{"formula": "ScInO₂ClBr", "sg": "#25", "xc": "DFT (LDA)", "enthalpy of mixing ΔH_mix from the Pmm2 end members Sc₂O₂ClBr and In₂O₂ClBr [meV/atom]": 42.23, "maximum phonon frequency at Γ (simulation cell) [1/cm]": 618.1}